DFT results

Al2PAs (space group R3m), at 8 GPa by GGA-PBE => volume 20 Å³/atom
MoGe2 (space group Pnma), +3.6% uniaxial strain along [100], other dimensions held by PET-OMAD-S (machine-learned potential) => energy relative to the unstrained cell 15.69 meV/atom, uniaxial stress, positive in tension 8.961 GPa
elpasolite Cs2NaYF6 by revPBE => volume 21 Å³/atom
SrMgF4 (space group Pmn21, no. 31) by GGA-PBE => formation energy -3.6 eV/atom
thortveitite-type Mg2P2O7 by r²SCAN => mean distance from the P site to its 4 nearest neighbours 1.532 Å
HgPbSTe (space group R3m, no. 160) by GGA-PBEsol => density 7.581 g/cm³, mean distance to the nearest neighbour 2.723 Å, lattice constant a 4.797 Å, lattice constant c 18.71 Å, mean distance from the Pb site to its 4 nearest neighbours 2.849 Å
ordered Ga0.25Al0.75Sb (space group Cc, no. 9) by LDA => electron effective mass 0.07 m_e
MnFePdNi5 (space group P4/mmm, no. 123) by GGA-PBEsol => formation energy -0.1 eV/atom